Within HSE06, ZnIrSr₂C [P4/mmm] is found to have a calculated band gap of 0.0 eV.
Within HSE06, PdPt₆Ti [P4/mmm] (at 10 GPa) is found to have a lowest optical phonon at the zone centre (negative if imaginary) of 92.30 cm⁻¹.
Within r2SCAN+rVV10, Mo₃TiSe₂Te₆ [P3m1] (-1% uniaxial strain along [1-100]) is found to have a lattice constant a of 3.504 Å, a lattice constant c of 27.70 Å, a density of 7.051 g/cm³, a mean distance to the nearest neighbour of 2.661 Å, a shortest distance from Ti to its first shell of neighbours of 2.526 Å and a longest distance from Ti to its first shell of neighbours of 2.781 Å.
MnCaF₆ [R3̄m] was studied in PBEsol, where its volume equals 11 Å³/atom.
Within HSE06, ε-titanium(II) oxide is found to have a density of states within about 0.4 eV of the Fermi level of 0.078 states/eV per atom.
Within PBEsol, SnGe4C [P3m1] is found to have a lowest optical phonon at the zone centre (negative if imaginary) of 41.34 cm⁻¹.
Zr2SiAsTe2 [P-4m2] (+0.75% biaxial strain in the (001) plane) was studied in r2SCAN+D3(BJ) (remark: without LO-TO splitting), where its highest zone-center phonon frequency equals 344 cm-1.
Zn₂KBO₃Cl₂ [R32] (+1.5% biaxial strain in the (0001) plane) was studied in SevenNet-l3i5 (machine-learned potential), where its volume equals 22 Å³/atom.